DFT results

Within revTPSS, MoAl<sub>3</sub> (P4/mmm, #123) is found to have a density of states within about 0.2 eV of the Fermi energy of 0.523 states/eV per atom and an average electron speed at the Fermi level of 5.704 10⁵ m/s.

Within rVV10, B<sub>2</sub>NP (Imm2, #44) is found to have a volume per atom of 12.9 Å³/atom.